Relaxed structures from a DFT study of these cases:
- an O vacancy with added F near the interface of amorphous La2O3 on amorphous SiO2
- an O vacancy near the interface of amorphous La2O3 on amorphous SiO2

They can include metastable forms and reference structures, such as a clean host or a free molecule. Learned potentials proposed many of the starting structures, and made any amorphous part.

A periodic cell (FLa36O123Si35, charge -1), relaxed in r2SCAN:
195
Lattice="11 0 0 0 11 0 0 0 26.0342" pbc="T T T"
Si 1.363 3.894 0.062
La 4.872 10.452 0.089
O 5.7 8.097 0.245
O 0.957 8.198 0.346
La 1.317 0.873 0.501
O 7.391 10.844 0.562
O 9.96 0.414 0.823
La 8.713 2.998 0.758
O 2.727 3.341 0.823
O 0.115 3.3 0.905
La 10.331 6.445 0.906
O 2.99 10.461 1.119
La 2.824 7.013 1.398
O 6.119 3.256 1.508
O 8.784 4.981 2.163
La 7.249 8.953 2.406
O 5.37 10.535 2.423
O 9.52 8.261 2.549
O 0.92 6.093 2.575
O 8.629 2.054 2.82
La 6.469 5.304 2.777
O 1.286 0.943 2.946
O 4.108 5.693 2.904
La 10.031 0.051 3.324
La 2.712 3.772 3.339
La 6.384 1.496 3.419
O 2.771 8.288 3.396
La 3.131 10.634 3.52
O 4.076 2.123 4.022
O 6.413 7.472 3.973
La 9.634 3.901 4.21
La 0.222 7.575 4.21
O 7.886 10.265 4.262
O 6.987 4.06 4.544
O 0.973 3.607 4.87
O 0.343 9.841 4.909
La 4.053 7.117 4.958
O 10.024 1.64 5.092
O 3.556 4.87 5.546
O 10.072 5.797 5.586
O 6.374 1.441 5.725
La 1.183 1.441 5.849
O 1.844 7.324 6.044
La 7.5 8.579 5.991
O 2.969 10.719 6.073
La 5.345 3.49 6.186
La 8.434 1.115 6.627
La 1.432 5.1 6.735
O 5.34 8.212 6.786
La 1.318 9.342 7.109
O 8.773 3.238 7.649
O 9.128 8.045 7.643
O 7.402 10.268 7.563
O 10.745 0.264 7.735
O 1.579 2.802 7.71
La 4.922 10.491 7.731
La 8.834 5.713 7.76
O 6.153 4.974 7.944
O 5.154 2.03 8.308
O 10.906 5.206 8.62
O 2.945 9.46 8.645
O 2.921 5.463 8.809
La 4.832 6.9 9.054
La 10.654 2.763 9.182
La 9.344 9.87 9.154
La 3.265 3.019 9.333
La 7.029 3.142 9.309
O 5.411 9.162 9.741
O 8.806 1.267 9.801
O 8.212 5.07 10.002
La 1.234 6.074 10.426
O 0.255 8.789 10.518
O 1.343 3.724 10.649
O 2.59 1.212 10.772
La 2.706 9.79 10.874
O 3.19 7.325 11.123
O 6.038 6.658 11.211
F 9.657 3.328 11.389
O 8.569 9.856 11.416
O 4.289 3.804 11.502
O 6.703 2.536 11.661
La 6.404 8.911 11.723
La 8.709 1.248 12.125
La 8.146 5.306 12.163
O 4.749 10.527 12.408
La 2.049 2.612 12.508
Si 5.473 3.215 12.463
O 10.685 6.31 12.57
La 10.295 8.8 12.666
La 4.306 6.151 12.783
O 0.111 1.483 13.066
O 1.556 9.725 13.101
O 1.935 5.061 13.156
O 6.035 4.486 13.278
O 4.67 2.076 13.364
O 8.198 7.585 13.375
Si 4.73 0.464 13.694
Si 0.545 5.619 13.778
O 5.686 7.763 13.949
O 9.53 10.754 13.996
O 3.332 0.246 14.505
Si 10.626 0.83 14.493
Si 2.057 10.22 14.539
O 6.091 0.257 14.586
Si 9.317 3.439 14.596
O 10.655 4.51 14.555
Si 7.152 7.74 14.617
O 0.945 6.834 14.87
O 0.872 0.079 15.272
O 10.007 2.083 15.348
O 3.518 6.353 15.412
O 2.53 8.896 15.374
O 7.427 9.133 15.432
O 7.418 6.575 15.72
Si 2.214 7.357 15.72
O 8.29 4.072 15.776
Si 6.729 10.503 15.88
O 5.638 4.755 16.207
Si 7.245 5.123 16.385
O 7.808 0.437 16.649
Si 4.231 5.423 16.594
O 5.495 10.22 16.899
O 3.101 4.316 16.961
O 2.06 7.318 17.341
O 0.965 2.897 17.745
O 4.464 6.422 17.851
Si 8.279 1.164 18.005
O 7.567 5.18 17.998
O 9.886 1.337 18.134
O 7.552 2.595 18.196
Si 2.375 3.544 18.18
Si 3.308 7.436 18.387
Si 5.18 9.872 18.435
O 3.885 8.923 18.499
O 3.406 2.384 18.625
Si 10.742 2.562 18.758
O 9.749 3.838 18.928
Si 8.125 3.95 18.886
O 6.486 9.137 19.102
O 4.826 0.231 19.248
O 7.838 0.326 19.306
O 1.969 4.541 19.404
Si 3.764 1.314 19.777
O 2.848 6.954 19.836
Si 7.585 9.921 20.011
O 0.365 2.184 20.221
O 2.427 0.544 20.264
O 9.026 9.207 20.255
O 7.6 4.057 20.413
Si 2.514 5.546 20.543
O 4.402 2.176 20.998
Si 1.098 1.013 21.078
O 3.858 4.841 21.098
O 0.31 8.206 21.222
O 0.042 10.803 21.153
Si 10.245 9.418 21.33
O 6.839 10.197 21.411
O 1.494 5.943 21.75
Si 4.392 3.536 21.871
Si 7.446 3.808 21.991
O 2.849 8.116 22.243
Si 1.33 7.494 22.266
O 5.872 3.853 22.396
O 1.627 1.532 22.52
O 8.013 2.35 22.463
O 8.156 4.994 22.806
O 9.548 9.441 22.776
Si 6.299 10.111 22.898
O 4.746 9.704 23.071
O 3.48 3.326 23.193
Si 3.866 8.388 23.452
O 6.373 0.562 23.608
O 7.16 9.03 23.733
Si 2.445 2.174 23.774
O 4.897 7.202 23.803
O 0.825 7.778 23.771
Si 7.569 1.654 23.874
Si 8.743 8.711 23.946
O 8.992 7.136 23.981
Si 8.32 5.678 24.262
O 8.81 0.848 24.558
O 1.345 2.967 24.685
O 3.365 1.313 24.785
O 3.045 8.697 24.83
O 0.949 10.35 24.756
O 7.015 2.736 24.899
O 6.875 5.966 24.977
Si 1.337 8.838 24.965
O 9.234 4.906 25.293
Si 5.522 6.827 25.285
O 9.158 9.301 25.39
La 4.873 3.482 25.707
O 1.383 5.468 25.902
Si 8.831 10.837 25.881
O 4.548 5.764 26

A periodic cell (FLa36O123Si35, charge -1), relaxed in r2SCAN:
195
Lattice="11 0 0 0 11 0 0 0 26.0342" pbc="T T T"
Si 1.345 3.892 0.07
La 4.892 10.425 0.096
O 5.69 8.067 0.25
O 0.953 8.188 0.362
La 1.334 0.873 0.47
O 7.399 10.841 0.566
O 9.968 0.417 0.805
La 8.707 2.974 0.764
O 2.718 3.341 0.816
O 0.103 3.307 0.928
La 10.325 6.43 0.913
O 3.005 10.466 1.1
La 2.82 6.973 1.379
O 6.109 3.225 1.514
O 8.785 4.968 2.164
La 7.287 8.941 2.391
O 5.385 10.509 2.435
O 0.91 6.052 2.587
O 9.554 8.252 2.567
O 8.644 2.041 2.835
La 6.49 5.25 2.806
O 1.332 0.979 2.905
O 4.122 5.673 2.89
La 10.096 0.045 3.304
La 2.759 3.743 3.338
O 2.763 8.259 3.37
La 6.41 1.455 3.456
La 3.112 10.613 3.509
O 6.451 7.447 3.945
O 4.135 2.141 4.064
La 9.719 3.9 4.176
La 0.278 7.567 4.213
O 7.93 10.279 4.238
O 7.039 4.008 4.573
O 0.468 9.841 4.846
O 1.06 3.621 4.917
La 4.093 7.119 4.917
O 10.136 1.643 5.044
O 3.669 4.88 5.579
O 10.063 5.785 5.582
O 6.37 1.389 5.801
La 1.242 1.476 5.908
La 7.527 8.556 5.961
O 3.049 10.741 6.016
O 1.905 7.318 6.061
La 5.407 3.474 6.222
La 8.541 1.109 6.565
O 5.362 8.226 6.715
La 1.552 5.092 6.796
La 1.454 9.374 7.084
O 7.515 10.283 7.507
O 10.74 0.106 7.64
O 8.848 3.199 7.593
La 8.926 5.648 7.707
O 9.056 7.963 7.653
La 5.025 10.572 7.659
O 1.54 2.804 7.807
O 6.416 5.018 8.026
O 5.089 2.067 8.326
O 0.003 5.307 8.616
O 3.044 9.716 8.655
O 3.027 5.436 8.835
La 4.981 6.927 8.986
La 9.359 9.796 9.081
La 10.629 2.925 9.325
La 7.076 3.072 9.297
La 3.224 2.944 9.492
O 5.699 9.13 9.579
O 8.864 1.307 9.857
O 8.755 4.403 10.284
La 1.392 6.221 10.415
O 0.346 8.68 10.476
O 1.223 3.815 10.795
O 2.48 1.268 10.904
La 2.68 9.907 10.887
O 3.533 7.484 10.971
O 6.332 6.576 11.102
O 8.568 9.776 11.347
O 6.56 2.368 11.538
O 4.231 3.79 11.612
La 6.392 8.872 11.658
La 8.531 1.018 12.082
La 8.231 5.381 12.225
O 4.752 10.556 12.302
Si 5.476 3.141 12.462
O 10.632 6.263 12.586
La 1.892 2.786 12.717
La 4.443 6.153 12.696
La 10.317 8.729 12.652
O 2.152 5.68 12.755
O 10.912 1.451 12.871
O 1.515 9.669 13.079
O 6.153 4.417 13.191
O 4.714 2.047 13.439
O 8.224 7.649 13.409
Si 4.707 0.421 13.646
Si 0.767 5.671 13.623
O 5.718 7.748 13.937
O 9.512 10.635 13.94
F 7.536 2.039 14.204
O 0.589 4.195 14.155
Si 10.533 0.82 14.348
O 3.287 0.223 14.413
Si 8.786 3.159 14.515
Si 2.001 10.237 14.494
Si 7.166 7.726 14.643
O 5.983 10.998 14.566
O 0.905 6.86 14.82
O 0.84 0.197 15.133
O 9.829 2.027 15.189
O 3.45 6.386 15.395
O 2.432 8.952 15.403
O 7.431 6.467 15.646
O 7.402 9.043 15.579
Si 2.148 7.393 15.698
O 8.079 3.909 15.82
Si 6.643 10.417 15.92
O 5.52 4.782 16.18
Si 7.131 5.071 16.38
Si 4.128 5.461 16.593
O 7.684 0.421 16.656
O 5.412 10.159 16.949
O 3.008 4.358 16.987
O 1.987 7.344 17.323
O 0.891 2.899 17.745
O 4.387 6.461 17.845
Si 8.194 1.14 17.999
O 7.465 5.144 17.987
O 9.801 1.349 18.067
Si 2.304 3.533 18.182
O 7.448 2.553 18.256
Si 3.213 7.45 18.392
Si 5.108 9.851 18.492
O 3.348 2.364 18.583
O 3.794 8.929 18.581
Si 10.655 2.552 18.735
O 9.658 3.825 18.916
Si 8.033 3.927 18.893
O 6.412 9.112 19.163
O 4.781 0.232 19.281
O 7.827 0.271 19.302
O 1.918 4.474 19.458
Si 3.708 1.327 19.766
O 2.723 6.929 19.817
Si 7.55 9.887 20.031
O 0.256 2.151 20.202
O 2.369 0.567 20.261
O 8.986 9.159 20.278
O 7.528 4.069 20.426
Si 2.46 5.525 20.554
O 4.342 2.214 20.973
Si 1.029 1.014 21.07
O 3.845 4.883 21.094
O 0.283 8.181 21.24
O 0.004 10.777 21.157
Si 10.213 9.389 21.34
O 6.835 10.206 21.44
O 1.458 5.912 21.78
Si 4.346 3.562 21.863
Si 7.396 3.797 22.001
Si 1.305 7.468 22.282
O 2.829 8.081 22.251
O 5.824 3.84 22.423
O 1.554 1.556 22.509
O 7.963 2.332 22.455
O 8.124 4.97 22.82
O 9.525 9.418 22.792
Si 6.276 10.1 22.916
O 4.724 9.684 23.073
O 3.41 3.357 23.169
Si 3.852 8.362 23.454
O 6.341 0.547 23.639
Si 2.395 2.193 23.753
O 4.899 7.187 23.798
O 0.805 7.756 23.789
O 7.138 9.023 23.759
Si 7.548 1.637 23.875
O 8.96 7.116 23.998
Si 8.721 8.692 23.961
Si 8.301 5.651 24.275
O 8.798 0.827 24.541
O 3.332 1.331 24.749
O 1.304 2.968 24.692
O 3.036 8.663 24.836
O 0.946 10.328 24.755
O 7.015 2.723 24.906
O 6.857 5.928 24.997
Si 1.329 8.818 24.974
O 9.225 4.884 25.3
Si 5.508 6.802 25.283
O 9.149 9.284 25.403
La 4.868 3.46 25.699
O 1.366 5.465 25.903
Si 8.835 10.83 25.873
O 4.515 5.74 25.974

A periodic cell (FLa36O123Si35, charge -1), relaxed in r2SCAN:
195
Lattice="11 0 0 0 11 0 0 0 26.0342" pbc="T T T"
Si 1.387 3.908 0.05
La 4.92 10.447 0.092
O 5.742 8.091 0.251
O 0.991 8.213 0.33
La 1.359 0.88 0.455
O 7.422 10.864 0.585
O 9.989 0.449 0.798
La 8.748 3.009 0.785
O 2.755 3.356 0.808
O 0.143 3.31 0.896
La 10.354 6.45 0.899
O 3.027 10.458 1.09
La 2.846 7.035 1.377
O 6.127 3.283 1.511
O 8.826 4.979 2.19
O 5.393 10.567 2.439
O 9.544 8.254 2.528
La 7.293 8.998 2.463
O 0.958 6.1 2.568
La 6.492 5.348 2.757
O 1.331 0.961 2.889
O 8.625 2.059 2.856
O 4.126 5.715 2.897
La 10.106 0.062 3.284
La 2.706 3.826 3.328
La 6.372 1.558 3.405
O 2.78 8.303 3.37
La 3.126 10.631 3.504
O 6.422 7.507 3.995
O 4.08 2.213 4.095
La 0.224 7.557 4.203
La 9.61 3.908 4.283
O 7.966 10.266 4.34
O 6.971 4.102 4.514
O 0.401 9.826 4.843
O 1.004 3.672 4.909
La 4.054 7.151 4.939
O 10.166 1.63 5.017
O 3.592 4.928 5.565
O 10.005 5.85 5.606
O 6.433 1.509 5.714
La 1.267 1.517 5.879
O 1.851 7.335 6.049
O 3.004 10.719 6.012
La 7.457 8.557 6.062
La 5.334 3.498 6.162
La 8.532 1.025 6.478
La 1.507 5.121 6.799
O 5.292 8.203 6.819
La 1.312 9.384 7.061
O 8.914 3.188 7.444
O 7.387 10.32 7.594
O 10.686 0.187 7.669
La 4.868 10.538 7.727
O 1.585 2.814 7.78
La 8.871 5.654 7.763
O 8.969 7.988 7.757
O 6.347 4.992 8
O 5.005 2.039 8.213
O 10.975 5.308 8.626
O 2.838 9.722 8.653
O 2.975 5.418 8.856
La 4.87 6.869 9.026
La 7.075 2.963 9.128
La 10.634 2.851 9.215
La 9.315 9.874 9.164
La 3.282 2.989 9.487
O 5.281 9.171 9.74
O 8.872 1.36 9.893
O 8.657 4.453 10.137
La 1.234 6.101 10.481
O 0.163 8.719 10.504
O 1.197 3.737 10.746
O 2.551 1.226 10.881
La 2.684 9.819 10.898
O 6.188 6.628 11.056
O 3.247 7.315 11.112
O 6.364 2.43 11.251
O 8.425 9.878 11.373
O 4.168 3.794 11.698
La 6.297 8.903 11.708
La 8.05 5.409 12.069
La 8.452 1.22 12.156
Si 5.521 3.069 12.504
O 4.639 10.471 12.455
La 2.011 2.624 12.622
O 10.644 6.312 12.604
La 10.204 8.804 12.638
La 4.277 6.033 12.762
O 10.989 1.44 12.93
O 6.106 4.488 13.096
O 1.444 9.646 13.091
O 1.934 5.143 13.16
O 4.487 2.03 13.348
O 8.156 7.606 13.345
F 6.855 2.192 13.575
Si 4.562 0.439 13.725
Si 0.543 5.668 13.805
O 5.656 7.673 13.899
O 9.378 10.742 13.913
O 3.102 0.301 14.444
Si 10.485 0.825 14.365
Si 9.357 3.568 14.445
Si 1.9 10.21 14.518
O 10.763 4.511 14.634
Si 7.109 7.729 14.59
O 5.786 0.131 14.732
O 0.908 6.886 14.892
O 9.843 2.107 15.148
O 0.679 0.058 15.205
O 3.476 6.383 15.417
O 2.459 8.951 15.398
O 7.358 9.132 15.38
O 8.248 4.107 15.606
O 7.407 6.599 15.715
Si 2.184 7.4 15.732
Si 6.624 10.449 15.917
O 5.603 4.791 16.144
Si 7.226 5.117 16.311
O 7.73 0.437 16.577
Si 4.208 5.453 16.588
O 3.097 4.335 16.987
O 5.53 10.067 17.046
O 2.044 7.357 17.354
O 0.984 2.853 17.715
O 4.449 6.45 17.846
Si 8.258 1.125 17.928
O 7.561 5.117 17.923
O 9.869 1.322 18.015
O 7.532 2.548 18.19
Si 2.383 3.509 18.179
Si 3.277 7.431 18.415
O 3.433 2.355 18.602
O 3.852 8.905 18.646
Si 5.179 9.806 18.579
Si 10.73 2.518 18.692
Si 8.12 3.912 18.844
O 9.745 3.801 18.859
O 7.87 0.227 19.203
O 4.85 0.212 19.32
O 6.449 9.068 19.307
O 1.953 4.449 19.443
Si 3.777 1.31 19.785
O 2.772 6.893 19.824
Si 7.621 9.911 20.056
O 0.311 2.121 20.167
O 2.429 0.553 20.259
O 9.051 9.18 20.294
O 7.63 4.05 20.387
Si 2.491 5.492 20.552
O 4.405 2.188 20.999
Si 1.091 1.011 21.062
O 3.873 4.848 21.084
O 0.336 8.173 21.229
O 0.075 10.774 21.182
Si 10.278 9.389 21.357
O 6.968 10.352 21.464
O 1.495 5.895 21.778
Si 4.411 3.551 21.863
Si 7.468 3.809 21.97
O 2.881 8.07 22.225
Si 1.358 7.458 22.268
O 5.894 3.872 22.374
O 1.621 1.587 22.485
O 8.004 2.344 22.458
O 8.184 4.986 22.799
O 9.593 9.415 22.807
Si 6.327 10.154 22.901
O 4.78 9.698 22.982
O 3.503 3.35 23.189
Si 3.904 8.393 23.417
O 6.348 0.584 23.668
Si 2.454 2.198 23.749
O 7.178 9.061 23.735
O 4.944 7.223 23.797
O 0.861 7.761 23.772
Si 7.572 1.666 23.883
O 8.979 7.136 24.008
Si 8.754 8.714 23.966
Si 8.328 5.663 24.264
O 8.812 0.838 24.541
O 1.361 2.99 24.669
O 0.968 10.349 24.726
O 3.364 1.32 24.753
O 3.083 8.722 24.791
O 7.053 2.762 24.911
Si 1.372 8.844 24.943
O 6.874 5.929 24.975
O 9.248 4.904 25.299
Si 5.546 6.831 25.28
O 9.169 9.307 25.409
La 4.899 3.502 25.691
O 1.402 5.482 25.895
Si 8.851 10.85 25.879
O 4.548 5.78 25.984

A periodic cell (FLa36O123Si35, charge -1), relaxed in r2SCAN:
195
Lattice="11 0 0 0 11 0 0 0 26.0342" pbc="T T T"
Si 1.362 3.894 0.061
La 4.899 10.424 0.119
O 5.71 8.073 0.262
O 0.94 8.193 0.374
La 1.337 0.878 0.488
O 7.407 10.816 0.576
O 9.975 0.414 0.806
La 8.716 2.982 0.785
O 2.721 3.329 0.822
O 0.111 3.3 0.894
La 10.326 6.419 0.951
O 3.006 10.467 1.105
La 2.822 6.989 1.407
O 6.121 3.21 1.513
O 8.777 4.935 2.201
La 7.248 8.924 2.466
O 5.384 10.504 2.451
O 0.909 6.088 2.622
O 9.511 8.217 2.557
O 8.613 1.996 2.829
La 6.453 5.258 2.797
O 1.3 0.964 2.907
O 4.094 5.646 2.907
La 10.07 0.016 3.292
La 2.686 3.74 3.346
La 6.378 1.467 3.44
O 2.833 8.265 3.361
La 3.087 10.584 3.531
O 6.432 7.419 4.002
O 4.12 2.179 4.086
La 9.582 3.827 4.293
La 0.136 7.514 4.269
O 7.938 10.19 4.353
O 6.957 3.968 4.534
O 0.445 9.822 4.814
O 0.974 3.571 4.906
La 4.044 7.096 4.952
O 10.065 1.563 5.051
O 3.589 4.848 5.584
O 10.009 5.728 5.616
O 6.371 1.355 5.768
La 1.198 1.405 5.897
O 1.838 7.282 6.029
O 3 10.695 5.985
La 7.525 8.503 6.056
La 5.323 3.39 6.166
La 8.497 0.955 6.578
La 1.47 5.059 6.74
O 5.291 8.135 6.812
La 1.167 9.291 7.072
O 9.53 8.157 7.308
O 8.799 3.147 7.522
O 10.69 0.24 7.661
O 7.416 10.161 7.661
La 4.815 10.457 7.654
O 1.548 2.776 7.759
La 8.911 5.723 7.818
O 6.281 4.915 8.059
O 5.019 1.976 8.278
O 10.944 5.22 8.581
O 2.749 9.765 8.591
O 2.924 5.393 8.838
La 4.894 6.766 8.965
La 10.587 2.791 9.185
La 7.046 2.966 9.198
La 9.357 9.667 9.161
La 3.218 2.963 9.388
O 5.113 9.098 9.755
O 8.847 1.309 9.926
O 8.693 4.365 10.152
La 1.174 6.074 10.428
O 0.308 8.798 10.484
O 1.188 3.699 10.758
La 2.76 9.753 10.824
O 2.622 1.213 10.896
O 5.963 6.497 11.136
O 3.089 7.28 11.215
La 6.415 8.82 11.542
O 8.53 9.936 11.454
O 6.574 2.468 11.56
O 4.183 3.822 11.562
La 8.013 5.566 11.873
La 8.499 1.087 12.111
Si 5.441 3.228 12.426
O 4.993 10.597 12.371
La 2.051 2.565 12.566
La 10.283 8.738 12.582
O 10.742 6.247 12.658
La 4.249 6.116 12.796
O 10.89 1.661 12.982
O 1.537 9.761 13.075
O 6.075 4.483 13.209
O 4.683 2.117 13.398
F 8.859 3.497 13.375
O 1.975 4.98 13.364
O 8.223 7.606 13.397
Si 4.827 0.502 13.662
Si 0.612 5.652 13.88
O 5.697 7.754 13.864
O 9.557 10.729 14.005
O 3.417 0.201 14.422
Si 10.595 0.878 14.382
Si 2.07 10.29 14.479
O 6.155 0.378 14.632
Si 7.135 7.776 14.582
O 10.703 4.595 14.772
Si 9.475 3.58 14.891
O 0.959 6.89 14.939
O 0.952 0.323 15.12
O 9.895 2.091 15.31
O 2.438 9.014 15.431
O 7.377 9.161 15.416
O 3.53 6.478 15.459
O 8.216 4.121 15.724
O 7.384 6.629 15.731
Si 2.213 7.463 15.775
Si 6.719 10.533 15.897
O 5.6 4.803 16.213
Si 7.186 5.195 16.395
Si 4.2 5.494 16.615
O 7.813 0.394 16.736
O 5.45 10.252 16.875
O 3.062 4.388 16.956
O 2.071 7.402 17.395
O 0.952 2.94 17.746
O 4.459 6.45 17.898
O 7.57 5.192 17.986
Si 8.282 1.171 18.059
O 9.892 1.367 18.134
O 7.56 2.618 18.172
Si 2.363 3.596 18.181
Si 3.318 7.483 18.441
Si 5.191 9.926 18.427
O 3.403 2.44 18.61
O 3.917 8.959 18.562
Si 10.745 2.587 18.776
O 9.743 3.864 18.917
Si 8.117 3.964 18.893
O 6.535 9.221 19.044
O 4.842 0.294 19.224
O 7.869 0.407 19.413
O 1.955 4.581 19.411
Si 3.767 1.362 19.76
O 2.842 6.988 19.877
Si 7.597 9.957 20.032
O 2.43 0.584 20.234
O 0.362 2.208 20.232
O 9.037 9.236 20.254
O 7.595 4.062 20.414
Si 2.507 5.571 20.565
O 4.403 2.213 20.985
Si 1.108 1.029 21.078
O 3.859 4.866 21.096
O 0.058 10.814 21.148
O 0.311 8.216 21.24
Si 10.252 9.433 21.339
O 6.798 10.142 21.415
O 1.482 5.947 21.77
Si 4.395 3.564 21.873
Si 7.451 3.805 22
Si 1.32 7.498 22.295
O 2.84 8.114 22.275
O 5.877 3.873 22.393
O 1.644 1.544 22.513
O 8.007 2.34 22.455
O 8.18 4.979 22.809
O 9.539 9.458 22.775
Si 6.287 10.097 22.917
O 4.736 9.693 23.115
O 3.48 3.351 23.187
Si 3.858 8.372 23.488
O 6.368 0.561 23.593
Si 2.453 2.192 23.772
O 4.894 7.186 23.82
O 0.807 7.77 23.796
O 7.164 9.032 23.752
Si 7.571 1.644 23.873
O 8.993 7.133 23.95
Si 8.75 8.708 23.947
Si 8.334 5.675 24.265
O 8.803 0.824 24.55
O 1.348 2.983 24.672
O 3.376 1.332 24.774
O 0.962 10.337 24.755
O 7.025 2.731 24.895
O 3.037 8.66 24.866
O 6.885 5.961 24.967
Si 1.329 8.825 24.993
O 9.239 4.91 25.306
Si 5.531 6.808 25.298
O 9.178 9.288 25.389
La 4.877 3.454 25.721
O 1.386 5.469 25.92
Si 8.84 10.822 25.882
O 4.566 5.737 26.012

A periodic cell (FLa36O123Si35, charge -1), relaxed in r2SCAN:
195
Lattice="11 0 0 0 11 0 0 0 26.0342" pbc="T T T"
Si 1.368 3.883 0.057
La 4.851 10.438 0.107
O 5.732 8.083 0.251
O 0.948 8.166 0.35
La 1.302 0.866 0.489
O 7.374 10.852 0.552
O 9.938 0.433 0.826
La 8.681 2.983 0.752
O 2.72 3.343 0.846
O 0.098 3.294 0.871
La 10.311 6.41 0.89
O 2.957 10.441 1.128
La 2.802 6.968 1.402
O 6.145 3.238 1.515
O 8.75 4.972 2.161
La 7.242 8.933 2.406
O 5.349 10.527 2.44
O 9.502 8.226 2.543
O 0.885 6.048 2.589
O 8.617 2.051 2.832
La 6.441 5.269 2.812
O 1.28 0.997 2.935
O 4.077 5.651 2.933
La 10.027 0.075 3.331
La 2.659 3.737 3.365
O 2.722 8.251 3.399
La 6.376 1.455 3.456
La 3.058 10.614 3.529
O 6.377 7.464 3.998
O 4.13 2.206 4.054
La 9.608 3.896 4.212
La 0.192 7.561 4.197
O 7.867 10.274 4.247
O 6.995 4.02 4.584
O 0.394 9.836 4.846
O 0.943 3.583 4.945
La 3.995 7.084 4.964
O 9.986 1.644 5.114
O 3.511 4.85 5.612
O 10.031 5.779 5.619
O 6.271 1.35 5.803
La 1.09 1.481 5.977
La 7.356 8.638 6.02
O 2.961 10.765 5.993
O 1.805 7.32 6.079
La 5.301 3.457 6.182
La 8.408 1.124 6.677
La 1.355 5.108 6.799
O 5.192 8.244 6.808
La 1.335 9.389 7.061
O 10.57 0.033 7.605
O 8.602 3.223 7.669
La 8.721 5.683 7.738
O 8.851 7.986 7.685
O 7.325 10.313 7.654
La 4.845 10.628 7.676
O 1.279 2.819 7.876
O 6.175 5.037 8.011
O 4.962 2.103 8.307
O 10.837 5.358 8.664
O 2.76 10.062 8.676
O 2.865 5.466 8.837
La 4.809 6.852 9.025
La 9.301 9.802 9.129
La 3.056 2.986 9.426
La 6.872 3.132 9.361
La 10.38 3.087 9.483
O 5.176 9.203 9.763
O 8.74 1.361 9.936
O 8.409 4.776 10.09
La 1.202 6.236 10.451
O 0.144 8.597 10.459
O 1.18 3.8 10.791
La 2.876 9.926 10.898
O 2.611 1.316 11.014
O 6.135 6.61 11.12
O 3.238 7.383 11.06
O 8.524 9.842 11.397
O 4.246 3.85 11.486
La 6.383 8.882 11.64
O 6.619 2.523 11.726
F 9.467 3.307 12.021
La 8.549 1.121 12.204
La 8.099 5.301 12.256
O 4.914 10.648 12.387
Si 5.385 3.244 12.48
O 10.687 6.342 12.636
La 10.297 8.781 12.638
La 1.887 2.693 12.657
La 4.28 6.186 12.746
O 0.074 1.246 12.884
O 2.024 5.218 13.105
O 1.619 9.603 13.074
O 5.983 4.524 13.266
O 8.174 7.589 13.347
O 4.581 2.149 13.431
Si 4.762 0.533 13.706
Si 0.613 5.641 13.781
O 5.659 7.827 13.847
O 9.497 10.632 14.014
Si 10.604 0.748 14.373
O 10.866 4.331 14.364
O 3.378 0.158 14.473
Si 2.082 10.161 14.503
O 6.125 0.401 14.621
Si 7.107 7.79 14.566
O 0.954 6.768 14.967
O 9.89 2.036 15.062
O 0.893 0.081 15.167
O 8.269 4.231 15.225
O 3.561 6.334 15.425
O 2.509 8.867 15.408
O 7.378 9.186 15.356
Si 9.92 3.643 15.672
O 7.303 6.644 15.692
Si 2.246 7.32 15.768
Si 6.736 10.554 15.877
O 5.686 4.696 16.156
Si 7.297 5.11 16.197
Si 4.292 5.372 16.579
O 7.855 0.38 16.706
O 3.161 4.26 16.947
O 5.481 10.257 16.865
O 2.135 7.276 17.389
O 1.102 2.756 17.811
O 7.762 5.099 17.781
O 4.537 6.35 17.852
Si 8.347 1.136 18.039
O 9.958 1.295 18.143
O 7.641 2.582 18.154
Si 2.464 3.513 18.204
Si 3.404 7.381 18.408
Si 5.241 9.862 18.404
O 3.987 8.867 18.5
O 3.547 2.425 18.707
Si 10.816 2.523 18.779
Si 8.231 3.945 18.818
O 6.597 9.157 18.996
O 9.83 3.782 19.065
O 4.889 0.197 19.254
O 7.895 0.361 19.381
O 1.993 4.559 19.363
Si 3.848 1.286 19.811
O 2.967 6.918 19.872
Si 7.637 9.909 19.995
O 9.084 9.21 20.239
O 2.495 0.521 20.259
O 0.421 2.138 20.256
O 7.613 4.124 20.323
Si 2.552 5.512 20.541
Si 1.171 0.975 21.093
O 4.488 2.087 21.072
O 3.853 4.738 21.091
O 0.328 8.161 21.225
O 0.127 10.755 21.191
Si 10.287 9.393 21.334
O 6.819 10.063 21.373
O 1.541 5.923 21.751
Si 4.454 3.483 21.886
Si 7.497 3.857 21.912
O 5.931 3.885 22.342
Si 1.358 7.469 22.271
O 2.864 8.123 22.255
O 8.067 2.408 22.427
O 1.716 1.494 22.532
O 8.191 5.046 22.749
O 9.56 9.415 22.768
Si 6.314 10.096 22.876
O 4.76 9.709 23.11
O 3.578 3.281 23.238
O 6.42 0.582 23.493
Si 3.875 8.389 23.47
O 7.174 9.041 23.746
Si 7.587 1.685 23.818
Si 2.506 2.147 23.793
O 4.897 7.195 23.818
O 0.844 7.749 23.775
O 9.002 7.14 24.038
Si 8.755 8.715 23.956
Si 8.322 5.669 24.238
O 8.806 0.876 24.55
O 1.396 2.956 24.678
O 3.394 1.284 24.832
O 3.049 8.684 24.849
O 0.948 10.323 24.764
O 6.995 2.735 24.859
O 6.869 5.937 24.946
Si 1.339 8.813 24.973
O 9.22 4.872 25.266
Si 5.537 6.815 25.291
O 9.169 9.329 25.388
La 4.881 3.472 25.73
O 1.383 5.457 25.897
Si 8.815 10.858 25.871
O 4.566 5.76 26.029
